First-principles data

At the DFT-LDA level, the (1 1 0) Cu1 Mg1 Ni1 Y1 surface (No. 216) (6.9 Å thick film) shows a work function of 3.12 eV. According to DFT-LDA, the point defect Sn_Bi in a sheet of Bi1 Si1 Te3 (1 in every 6 substituted) (remark: doubtful) has a work function of 5.10 eV.